Simulation summary

argutite (germanium dioxide), Ni atom occupying a Ge lattice site (NiGe), with the pure elements as reservoirs
functional: hybrid DFT (HSE06)
remark: a hybrid suits this metal reservoir poorly; not checked against measurements
midgap formation energy: 2.90 eV
q minimizing the formation energy E_f(q) at E_F = E_g/2 above the VBM: -1 e
formation energy at the VBM for charge state 0: 3.60 eV
formation energy at the VBM for charge state -1: 4.79 eV
formation energy at the VBM for charge state -2: 6.98 eV

Al1 Ga1 Sb2 (P-4m2), Er atom occupying a Ga lattice site (ErGa), an ordered alloy, with the pure elements as reservoirs
functional: hybrid DFT (HSE06)
remark: the guest's 4f shell is frozen; not checked against measurements
midgap formation energy: -0.09 eV
q minimizing the formation energy E_f(q) at E_F = E_g/2 above the VBM: 0.00 e
formation energy at the VBM for charge state 0: -0.09 eV

ferroelectric LiNbO3 (R3c), Sr on Nb's site, in the growth that favours it most, with chemical potentials relative to the elements of -6.12 eV for Sr and -7.72 eV for Nb
functional: r2SCAN with HSE06 band edges
remark: not converged with the cell's size; not checked against measurements
midgap formation energy: 3.76 eV